Simulation summary

- monoclinic Hf₂ZrS₅Se (Cm, monoclinic), 2D form, layer count 1: PET-OMat-S+D3(BJ) (machine-learned potential) formation energy per atom -1.54 eV per atom
- NbWCr2N2 (P4/nmm): r²SCAN (remark: doubtful: it includes the strain energy of another functional's geometry) formation energy per atom -0.47 eV per atom
- tetragonal LiSrAlIn₂P₄ (P4̄2m, tetragonal): PBEsol formation energy per atom -0.45 eV per atom
- orthorhombic ordered PtGe₀.₅Si₀.₅ (Pmma, orthorhombic): PET-MAD-S 1.6 (machine-learned potential) formation energy per atom -0.42 eV per atom
- ε-Au₃In: PBEsol formation energy per atom -0.14 eV per atom
- hexagonal CoCu (P6̄m2, hexagonal): SevenNet-l3i5 (machine-learned potential) formation energy per atom 0.12 eV per atom
- monoclinic GeBiSbTe₄ (P2₁/m, monoclinic): LDA (remark: doubtful: it includes the strain energy of another functional's geometry) formation energy per atom -0.13 eV per atom
- Cu3Mg3P4 (P-43m): SevenNet-0 (machine-learned potential) formation energy per atom -0.27 eV per atom
- cubic MgCuIn₄S₈ (F4̄3m, cubic): PBEsol formation energy per atom -0.64 eV per atom
- In4GaSb5 (R3m): LDA formation energy per atom -0.09 eV per atom
- Ga5AlSb6 (C222): r²SCAN formation energy per atom -0.23 eV per atom
- HfZrO4 (I-4m2): PBE (remark: doubtful: it includes the strain energy of another functional's geometry) formation energy per atom -3.51 eV per atom
- orthorhombic GaBNSb (Pmn2₁, orthorhombic): r²SCAN formation energy per atom 0.01 eV per atom
- rhombohedral Sr₂PbAl₃Ge₃H₃ (R3, rhombohedral): LDA formation energy per atom -0.36 eV per atom
- monoclinic Ga₄TeSeS₂ (Pm, monoclinic): PET-OMAD-S (machine-learned potential) formation energy per atom -0.44 eV per atom
- monoclinic ordered Sb₂S₁.₅Te₁.₅ (Cm, monoclinic): vdW-DF-C09 (remark: doubtful: it includes the strain energy of another functional's geometry) formation energy per atom -0.24 eV per atom